{"compound": "the intermediate in the aqueous cleavage of the Si-N bond of Si(OH)3-NH2 (a cluster model of silicon nitride) by H2F3⁻", "system": "3 further explicit waters, etchant at 1 mol/L, associative path; at this point: adduct", "method": "B3LYP-D4/C-PCM", "r(Si–N_leaving) [Å]": 1.960, "Si–F bond distance (new bond) [Å]": 1.725, "angle θ between the newly formed bond and the bond to the leaving group (LG) [degrees]": 178}
{"compound": "the first transition state in the aqueous cleavage of the Si-N bond of Si(NH2)2F-NHSiH3 (a cluster model of silicon nitride) by NH2OH (by its O)", "system": "3 further explicit waters, etchant at 1 mol/L, associative path; at this point: Si-O forms", "method": "B3LYP-D4/C-PCM", "r(Si–N_leaving) [Å]": 1.708, "unsigned wavenumber of the imaginary mode [1/cm]": 72, "length of the partially formed Si-O bond [Å]": 2.800, "∠(forming bond, bond to LG) [degrees]": 80}
{"compound": "second intermediate in the aqueous cleavage of the Si-N bond of Si(NHSiH3)2(NH2)-NH2 (a cluster model of silicon nitride) by F⁻", "system": "3 further explicit waters, etchant at 1 mol/L, associative path; at this point: adduct", "method": "B3LYP-D4/C-PCM", "r(Si–N_leaving) [Å]": 1.978, "Si–F bond distance (new bond) [Å]": 1.751, "angle θ between the newly formed bond and the bond to the leaving group (LG) [degrees]": 179}
{"compound": "transition state of the gas-phase reaction Si(CH3)3(NHSi(CH3)3) + cyclo[NHSiH2NHSiH2] → Si(CH3)3(NHSiH2NHSiH2NHSi(CH3)3)", "system": "singlet path; second reactant: a molecular model of a silazane ring of two Si; surface modeled: silicon nitride", "method": "ωB97X-D3(BJ)", "Si-N distance (longer forming bond) [Å]": 1.94, "Si-N Mayer bond order (longer forming bond)": 0.74}
{"compound": "the fourth intermediate in the aqueous cleavage of the Si-N bond of Si(NH2)3-NHSiH3 (a cluster model of silicon nitride) by H3PO4", "system": "3 further explicit waters, etchant at 1 mol/L, associative path; at this point: adduct", "method": "B3LYP-D4/C-PCM", "r(Si–N_leaving) [Å]": 1.993, "Si–O bond distance (new bond) [Å]": 1.671, "angle θ between the newly formed bond and the bond to the leaving group (LG) [degrees]": 87}
{"compound": "first transition state in the aqueous cleavage of the Si-N bond of Si(NH2)3-N(SiH3)2 (a cluster model of silicon nitride) by OH⁻ with N(CH3)4⁺", "system": "3 further explicit waters, etchant at 1 mol/L, its parts already together, associative path; at this point: Si-O forms", "method": "B3LYP-D4/C-PCM", "r(Si–N_leaving) [Å]": 1.790, "unsigned wavenumber of the imaginary mode [1/cm]": 138, "length of the partially formed Si-O bond [Å]": 2.527, "∠(forming bond, bond to LG) [degrees]": 177}
{"compound": "fourth transition state in the aqueous cleavage of the Si-N bond of Si(NH2)3-NHSi(CH3)3 (a cluster model of SiCN) by acid hydrolysis with H3O⁺", "system": "3 further explicit waters, etchant at 1 mol/L, associative path; at this point: H transfer", "method": "B3LYP-D4/C-PCM", "r(Si–N_leaving) [Å]": 1.818, "unsigned wavenumber of the imaginary mode [1/cm]": 370}
{"compound": "first transition state in the aqueous cleavage of the Si-N bond of Si(NHSiH3)2F-NHSiH3 (a cluster model of silicon nitride) by water (helped by F⁻)", "system": "3 further explicit waters, etchant at 1 mol/L, associative path; at this point: Si-O forms and H transfer", "method": "B3LYP-D4/C-PCM", "r(Si–N_leaving) [Å]": 1.713, "unsigned wavenumber of the imaginary mode [1/cm]": 52, "length of the partially formed Si-O bond [Å]": 2.617, "∠(forming bond, bond to LG) [degrees]": 82}
{"compound": "the first transition state in the aqueous cleavage of the Si-N bond of Si(NHSiH3)3-NH2 (a cluster model of silicon nitride) by HF with HCl", "system": "3 further explicit waters, etchant at 1 mol/L, its parts already together, associative path; at this point: Si-F forms and H transfer", "method": "B3LYP-D4/C-PCM", "r(Si–N_leaving) [Å]": 1.878, "unsigned wavenumber of the imaginary mode [1/cm]": 106, "length of the partially formed Si-F bond [Å]": 2.427, "∠(forming bond, bond to LG) [degrees]": 172}
{"compound": "first transition state for Si-N bond cleavage in the silicon nitride cluster model Si(NH2)3-NHSi(NH2)3 by HF in water", "system": "3 further explicit waters, etchant at 1 mol/L, associative path; at this point: Si-F forms", "method": "B3LYP-D4/C-PCM", "r(Si–N_leaving) [Å]": 1.719, "unsigned wavenumber of the imaginary mode [1/cm]": 164, "length of the partially formed Si-F bond [Å]": 2.280, "∠(forming bond, bond to LG) [degrees]": 79}
{"compound": "TS3 for Si–N cleavage in SiF3-NHSiH3 (Si3N4 cluster model) by H2F3⁻ in water", "system": "3 further explicit waters, etchant at 1 mol/L, associative path; at this point: Si-O forms", "method": "B3LYP-D4/C-PCM", "r(Si–N_leaving) [Å]": 1.906, "unsigned wavenumber of the imaginary mode [1/cm]": 75, "length of the partially formed Si-O bond [Å]": 3.149, "∠(forming bond, bond to LG) [degrees]": 88}
{"compound": "sixth transition state in the aqueous cleavage of the Si-N bond of Si(NH2)F2-N(SiH3)2 (a cluster model of silicon nitride) by water (helped by H3PO4)", "system": "3 further explicit waters, etchant at 1 mol/L, associative path; at this point: Si-N breaks", "method": "B3LYP-D4/C-PCM", "r(Si–N_leaving) [Å]": 2.708, "unsigned wavenumber of the imaginary mode [1/cm]": 86}
{"compound": "intermediate in the aqueous cleavage of the Si-N bond of Si(CH3)3-NHSiH3 (a cluster model of SiCN) by acid hydrolysis with H3O⁺", "system": "3 further explicit waters, etchant at 1 mol/L, associative path; at this point: adduct", "method": "B3LYP-D4/C-PCM", "r(Si–N_leaving) [Å]": 2.129, "Si–O bond distance (new bond) [Å]": 2.008, "angle θ between the newly formed bond and the bond to the leaving group (LG) [degrees]": 178}
{"compound": "first transition state in the aqueous cleavage of the Si-N bond of Si(OH)3-NHBH2 (a cluster model of SiBN) by acid hydrolysis with H3O⁺", "system": "3 further explicit waters, etchant at 1 mol/L, associative path; at this point: Si-O forms", "method": "B3LYP-D4/C-PCM", "r(Si–N_leaving) [Å]": 1.853, "unsigned wavenumber of the imaginary mode [1/cm]": 98, "length of the partially formed Si-O bond [Å]": 2.896, "∠(forming bond, bond to LG) [degrees]": 170}
{"compound": "fourth intermediate in the aqueous cleavage of the Si-N bond of Si(NH2)2F-NHSiH3 (a cluster model of silicon nitride) by water", "system": "4 further explicit waters, in pure water, associative path; at this point: adduct", "method": "B3LYP-D4/C-PCM", "r(Si–N_leaving) [Å]": 1.994, "Si–O bond distance (new bond) [Å]": 1.626, "angle θ between the newly formed bond and the bond to the leaving group (LG) [degrees]": 88}
{"compound": "the intermediate in the aqueous cleavage of the Si-N bond of Si(OH)3-NHSiF3 (a cluster model of silicon nitride) by F⁻", "system": "3 further explicit waters, etchant at 1 mol/L, associative path; at this point: adduct", "method": "B3LYP-D4/C-PCM", "r(Si–N_leaving) [Å]": 1.755, "Si–F bond distance (new bond) [Å]": 1.798, "angle θ between the newly formed bond and the bond to the leaving group (LG) [degrees]": 85}
{"compound": "first transition state in the aqueous cleavage of the Si-N bond of Si(OSi(OH)3)(OH)2-NHSiH3 (a cluster model of nitride with silica on it) by HF", "system": "3 further explicit waters, etchant at 1 mol/L, associative path; at this point: Si-F forms", "method": "B3LYP-D4/C-PCM", "r(Si–N_leaving) [Å]": 1.871, "unsigned wavenumber of the imaginary mode [1/cm]": 165, "length of the partially formed Si-F bond [Å]": 2.395, "∠(forming bond, bond to LG) [degrees]": 179}
{"compound": "first intermediate in the aqueous cleavage of the Si-N bond of Si(NHSiH3)2F-NHSiH3 (a cluster model of silicon nitride) by HF with H3PO4", "system": "3 further explicit waters, etchant at 1 mol/L, its parts already together, associative path; at this point: adduct", "method": "B3LYP-D4/C-PCM", "r(Si–N_leaving) [Å]": 1.869}
{"compound": "the fifth transition state in the aqueous cleavage of the Si-N bond of Si(NH2)2F-NHSiH3 (a cluster model of silicon nitride) by water", "system": "6 further explicit waters, in pure water, associative path; at this point: H transfer", "method": "B3LYP-D4/C-PCM", "r(Si–N_leaving) [Å]": 1.982, "unsigned wavenumber of the imaginary mode [1/cm]": 409}
{"compound": "second reaction intermediate of Si–N bond cleavage by H2O, assisted by H3PO4, in the Si(NHSiH3)(NH2)2-NHSiH3 cluster model of silicon nitride in water", "system": "3 further explicit waters, etchant at 1 mol/L, associative path; at this point: adduct", "method": "B3LYP-D4/C-PCM", "r(Si–N_leaving) [Å]": 1.713, "Si–O bond distance (new bond) [Å]": 1.873, "angle θ between the newly formed bond and the bond to the leaving group (LG) [degrees]": 92}
{"compound": "the third transition state in the aqueous cleavage of the Si-N bond of Si(NH2)F2-NHSiH3 (a cluster model of silicon nitride) by HF", "system": "3 further explicit waters, etchant at 1 mol/L, associative path; at this point: 3 H transfers", "method": "B3LYP-D4/C-PCM", "r(Si–N_leaving) [Å]": 1.842, "unsigned wavenumber of the imaginary mode [1/cm]": 699}
{"compound": "the third transition state in the aqueous cleavage of the Si-N bond of Si(OH)3-N(SiH3)2 (a cluster model of silicon nitride) by F⁻ with NH4⁺", "system": "3 further explicit waters, etchant at 1 mol/L, its parts already together, associative path; at this point: Si-N breaks and H transfer", "method": "B3LYP-D4/C-PCM", "r(Si–N_leaving) [Å]": 2.382, "unsigned wavenumber of the imaginary mode [1/cm]": 201}
{"compound": "SiF3-NHSiH3 (silicon nitride cluster model) + H2O at the first intermediate of H3PO4-assisted Si-N cleavage in aqueous solution", "system": "3 further explicit waters, etchant at 1 mol/L, associative path; at this point: adduct", "method": "B3LYP-D4/C-PCM", "r(Si–N_leaving) [Å]": 1.728, "Si–O bond distance (new bond) [Å]": 1.701, "angle θ between the newly formed bond and the bond to the leaving group (LG) [degrees]": 120}
{"compound": "the fifth transition state in the aqueous cleavage of the Si-N bond of Si(NH2)3-NHSiH3 (a cluster model of silicon nitride) by water (helped by NH4⁺)", "system": "3 further explicit waters, etchant at 1 mol/L, associative path; at this point: H transfer", "method": "B3LYP-D4/C-PCM", "r(Si–N_leaving) [Å]": 2.013, "unsigned wavenumber of the imaginary mode [1/cm]": 1066}
{"compound": "gaseous Si(NMe2)3(OAc)", "method": "PBE0-D3(BJ)", "interatomic distance between the central silicon atom and the nitrogen atom of the ligand [Å]": 1.701, "d_min(Si-O), central atom to ligand [Å]": 1.702, "maximum centre–ligand Si–O bond distance [Å]": 3.050, "IAO atomic charge at the Si centre [e]": 1.57, "Bader charge of the central Si atom [e]": 3.18}
{"compound": "gaseous Si(NH2)3", "system": "name: triamidosilicon", "method": "ωB97X-D3(BJ)", "center-to-ligand Si-N separation [Å]": 1.729, "θ_N-Si-N [degrees]": 108}
{"compound": "reactant-side complex on the gas-phase pathway from HN(CH3)2 + cyclo[OSiH2OSiH2] to CH3N(CH3)SiH2OSiH2OH", "system": "singlet; second reactant: a molecular model of a siloxane ring of two Si; surface modeled: silica", "method": "ωB97X-D3(BJ)", "separation of the silicon and nitrogen atoms between which the reaction forms a bond [Å]": 2.10, "Mayer bond order (MBO) of the Si–N bond created during the reaction": 0.48}
{"compound": "gaseous Si(hmds)(OMe)3", "system": "hmds: bis(trimethylsilyl)amido", "method": "PBE0-D3(BJ)", "interatomic distance between the central silicon atom and the nitrogen atom of the ligand [Å]": 1.710, "interatomic distance between the central silicon atom and the oxygen atom of the ligand [Å]": 1.632, "IAO atomic charge at the Si centre [e]": 1.72, "Bader charge of the central Si atom [e]": 3.24}
{"compound": "Si(NHSiH3)3-NH2 (silicon nitride cluster model) + H2O at the first intermediate of H2SO4-assisted Si-N cleavage in aqueous solution", "system": "3 further explicit waters, etchant at 1 mol/L, its parts already together, associative path; at this point: adduct", "method": "B3LYP-D4/C-PCM", "r(Si–N_leaving) [Å]": 1.990, "Si–O bond distance (new bond) [Å]": 1.942, "angle θ between the newly formed bond and the bond to the leaving group (LG) [degrees]": 177}
{"compound": "third transition state in the aqueous cleavage of the Si-N bond of Si(NH2)3-NHSiH3 (a cluster model of silicon nitride) by HF with HCl", "system": "3 further explicit waters, etchant at 1 mol/L, its parts already together, associative path; at this point: 2 H transfers", "method": "B3LYP-D4/C-PCM", "r(Si–N_leaving) [Å]": 1.781, "unsigned wavenumber of the imaginary mode [1/cm]": 1032}
{"compound": "first transition state for Si-N bond cleavage in the silicon nitride cluster model Si(NHSiH3)2F-NHSiH3 by HF in water", "system": "3 further explicit waters, etchant at 1 mol/L, associative path; at this point: Si-F forms and 2 H transfers", "method": "B3LYP-D4/C-PCM", "r(Si–N_leaving) [Å]": 1.710, "unsigned wavenumber of the imaginary mode [1/cm]": 52, "length of the partially formed Si-F bond [Å]": 2.493, "∠(forming bond, bond to LG) [degrees]": 78}
{"compound": "first transition state in the aqueous cleavage of the Si-N bond of Si(NHSiH3)3-NH2 (a cluster model of silicon nitride) by HF with H3PO4", "system": "3 further explicit waters, etchant at 1 mol/L, its parts already together, associative path; at this point: Si-O forms", "method": "B3LYP-D4/C-PCM", "r(Si–N_leaving) [Å]": 1.921, "unsigned wavenumber of the imaginary mode [1/cm]": 64, "length of the partially formed Si-O bond [Å]": 2.409, "∠(forming bond, bond to LG) [degrees]": 174}